Computed values

[SevenNet-0 (machine-learned potential)] cubic strontium hafnate (space group #221): total energy with respect to the I4/mcm structure = 26.10 meV/atom